At the r²SCAN level, Ca5Si3 in I4/mcm shows a net magnetic moment μ of 0.0 μB per atom.